First-principles data

Formula	Space group	Method	Result
Cs3Tl(SO4)2	P-3m1, #164	r2SCAN+SOC	r2SCAN-calculated gap including spin-orbit effects 4.31 eV
NaAgAlF6	P42nm, #102	HSE06	calculated energy band gap 2.50 eV